First-principles data

[DFT-LDA] V3Al (Cmmm): density of states within about 0.2 eV of the Fermi level = 1.252 states/eV per atom, mean Fermi velocity = 2.703 10⁵ m/s
[optB88-vdW] Ti2FeIr2PdAl2 (P-4m2, No. 115): density of states within about 0.2 eV of the Fermi level = 0.494 states/eV per atom, spin polarisation near the Fermi level = 37.96 %, largest spin moment on one atom = 0.805 μB
[DFT (r2SCAN)] VPd (P4/nmm): density of states within about 0.2 eV of the Fermi level = 0.990 states/eV per atom, Drude plasma energy (mean over directions) = 5.080 eV, Drude plasma energy (in the basal plane) = 5.707 eV, resistivity times mean free path, ρλ (mean over directions) = 8.153 10⁻¹⁶ Ω m², resistivity times mean free path, ρλ (in the basal plane) = 6.439 10⁻¹⁶ Ω m², resistivity times mean free path, ρλ (along c) = 17.43 10⁻¹⁶ Ω m²
[SCAN] MgLaNi2Sb2 (P-3m1), on the lattice of MgLaNi2As2: density of states within about 0.2 eV of the Fermi level = 0.448 states/eV per atom
[TM] LaCuSi (P6_3/mmc, No. 194), -4.5% uniaxial deformation along [11-20], cell otherwise fixed: density of states within about 0.2 eV of the Fermi level = 0.704 states/eV per atom
[DFT (PBEsol)] TaAl (P2_1/m, No. 11): density of states within about 0.2 eV of the Fermi level = 0.492 states/eV per atom, mean Fermi velocity = 4.268 10⁵ m/s, shear modulus (Hill average) = 62.19 GPa, Young's modulus (Hill average) = 165.5 GPa, Poisson's ratio (Hill average) = 0.331, longitudinal speed of sound in a polycrystal = 4.833 km/s
[HISS+SOC] MoCu2 (I4/mmm), on the lattice of NbCu2: density of states within about 0.2 eV of the Fermi level = 0.464 states/eV per atom, mean Fermi velocity = 5.625 10⁵ m/s
[DFT (r2SCAN)] Mg4RhAu (P4/mmm, No. 123), with the lattice vectors of Mg4RhCu: density of states within about 0.2 eV of the Fermi level = 0.244 states/eV per atom, Drude plasma energy (mean over directions) = 5.755 eV, Drude plasma energy (in the basal plane) = 6.001 eV, Drude plasma energy (along c) = 5.227 eV, resistivity times mean free path, ρλ (mean over directions) = 14.61 10⁻¹⁶ Ω m², resistivity times mean free path, ρλ (in the basal plane) = 13.21 10⁻¹⁶ Ω m²